Simulation summary

r2SCAN+rVV10 predicts that a surface Zn atom (bonded to 4 O; 1.3 Å below the adsorbate-free surface's top heavy atom; one of 2 alike) beside intact adsorbed BF3 on hydroxyl-terminated wurtzite ZnO(0001) with bridging OH at a surface density of 5.6 nm⁻² (coverage 0.92 × 10¹⁴ cm⁻²) (remark: the slab has an unscreened polarization field; a bond of the surface opens) has a shortest bond length Zn-O of 1.98 Å and a longest bond length Zn-O of 2.00 Å.